DFT results

formula, symmetry, method, result
NaSbTe₂, "Fd3̄m, no. 227", r²SCAN+rVV10, "lowest optical vibration at Γ 39 cm⁻¹; highest vibration at Γ, with the longitudinal shift 171 cm⁻¹"
Na₂Mg₅HfTa₄Ru₄, "P4mm, no. 99", r²SCAN, "lowest optical vibration at Γ 30 cm⁻¹; highest vibration at Γ, without the longitudinal shift 290 cm⁻¹"
ZnNb₅S₁₂, "P2/c, no. 13", r²SCAN+rVV10, "lowest optical vibration at Γ -42 cm⁻¹; highest vibration at Γ, without the longitudinal shift 405 cm⁻¹"
BaMn₂P₂, "I4/mmm, no. 139", r²SCAN, lowest optical vibration at Γ 75 cm⁻¹
Sr₄La₂Bi₂Mg₃NiTa₄O₂₄, "P1̄, no. 2", r²SCAN, lowest optical vibration at Γ 40 cm⁻¹
Mg₁₀Cd₄SnTe₁₆, "Imm2, no. 44", r²SCAN+rVV10, "lowest optical vibration at Γ 29 cm⁻¹; highest vibration at Γ, with the longitudinal shift 293 cm⁻¹"
Sr7PbCu16O24, Pmmm, r²SCAN+U, lowest optical vibration at Γ 27 cm⁻¹
MgNiScTaO₆, "R3, no. 146", r²SCAN+U, lowest optical vibration at Γ 188 cm⁻¹
Ta₁₁TcGe₂₄, "C222, no. 21", r²SCAN, "lowest optical vibration at Γ 76 cm⁻¹; highest vibration at Γ, without the longitudinal shift 256 cm⁻¹"
K2Ba2Te3, I213, r²SCAN+rVV10, "lowest optical vibration at Γ 52 cm⁻¹; highest vibration at Γ, with the longitudinal shift 146 cm⁻¹"
Y5Bi2InS12, C2/c, "lattice dynamics at Γ (perturbation theory in HSE06, with r²SCAN's k-mesh correction)", "lowest optical vibration at Γ 49 cm⁻¹; highest vibration at Γ, without the longitudinal shift 320 cm⁻¹"
Rb₄Tl₂PbHg₈CdS₁₆, "F222, no. 22", r²SCAN+rVV10, "lowest optical vibration at Γ 28 cm⁻¹; highest vibration at Γ, with the longitudinal shift 367 cm⁻¹"